DFT results

crystal, space group, theory, net magnetic moment μ [μB/atom]
Sr3Pd3GeP2, "P-6m2, No. 187", r2SCAN+rVV10, 0.00
Cu2ZnO4, "I4_1/amd, No. 141", DFT-r2SCAN, 0.00
KNaRhH5, "Pmm2, No. 25", DFT-r2SCAN, 0.00
RbZnSF, "P6_3mc, No. 186", DFT-r2SCAN, 0.00
RbKI2O4F4, P21, r2SCAN+rVV10, 0.00
CsYCdSe3, "Cmcm, No. 63", DFT-r2SCAN, 0.00
NaScTi2O6, "R3, No. 146", DFT-HSE06, 0.00
Zn2Ge3P4, I41/amd, DFT-r2SCAN, 0.00
Mn3RuOs, Imm2, DFT-r2SCAN, 0.00
RbLiO, "P4/nmm, No. 129", DFT-r2SCAN, 0.00
K2Na3TlO4, "Pmc2_1, No. 26", DFT-r2SCAN, 0.00
Na4WMo3O14, "P2_1, No. 4", r2SCAN+rVV10, 0.00
YZrN2, "I4_1/amd, No. 141", DFT-r2SCAN, 0.00
YbGa, Pm-3m, DFT-PBE, 0.00
Rb2Al2Sb2O7, "P-3m1, No. 164", DFT-HSE06, 0.00
CaSn2N2, "P-3m1, No. 164", optB86b-vdW, 0.00